rhombohedral Cd4SeS3 (space group No. 160), Cd monovacancy, site 3a at 0 0 0 | r²SCAN+rVV10 with HSE06 band edges (remark: further charges may be stable) | ZPL energy for electron capture by the -1 charge state: 0.50 eV | structural relaxation energy after a defect of charge -1 captures an electron: 0.36 eV | mean phonon energy ħω for electron capture at q = -1: 16 meV | lower limit on the Huang–Rhys factor for electron capture by a center of charge -1: 23.1 | configuration-coordinate crossing-point barrier for electron capture by the -1 charge state: 0.01 eV
tetragonal Ba2GeSb4S10 (space group No. 135), Sb monovacancy, site 8h at 0.13 0.41 0 | r²SCAN+rVV10 with HSE06 band edges (remark: further charges may be stable) | ZPL energy for electron capture by the 0 charge state: 1.36 eV | structural relaxation energy after a defect of charge 0 captures an electron: 0.68 eV | mean phonon energy ħω for electron capture at q = 0: 22 meV | lower limit on the Huang–Rhys factor for electron capture by a center of charge 0: 31.6 | configuration-coordinate crossing-point barrier for electron capture by the 0 charge state: 0.17 eV | emission maximum assuming radiative electron capture by a center of charge 0: 0.67 eV
orthorhombic La2SiO4Se (space group No. 57), N-on-O substitution, site 8e at 0.45 0.23 0.62 | r²SCAN with HSE06 band edges | ZPL energy for electron capture by the 0 charge state: 3.13 eV | structural relaxation energy after a defect of charge 0 captures an electron: 0.98 eV | mean phonon energy ħω for electron capture at q = 0: 25 meV | lower limit on the Huang–Rhys factor for electron capture by a center of charge 0: 38.6 | configuration-coordinate crossing-point barrier for electron capture by the 0 charge state: 1.18 eV | emission maximum assuming radiative electron capture by a center of charge 0: 2.15 eV
Mg2GeSe4 (space group Pnma), N on Se's site, site 4c at 0.07 0.25 0.75 | r²SCAN with HSE06 band edges (remark: further charges may be stable) | ZPL energy for electron capture by the 0 charge state: 1.81 eV | structural relaxation energy after a defect of charge 0 captures an electron: 0.68 eV | mean phonon energy ħω for electron capture at q = 0: 22 meV | lower limit on the Huang–Rhys factor for electron capture by a center of charge 0: 30.3 | configuration-coordinate crossing-point barrier for electron capture by the 0 charge state: 0.47 eV | emission maximum assuming radiative electron capture by a center of charge 0: 1.13 eV